First-principles data

PBEsol run on Sr3Ca4, (101) film, about 9 Å thick ({710} on the underlying cubic axes), with Y for the outermost Ca finished: average nearest-neighbor distance = 3.695 Å, vertical height h between the lowest and highest atoms = 7.321 Å, distance from a substituted site to the nearest host atom in the film = 3.464 Å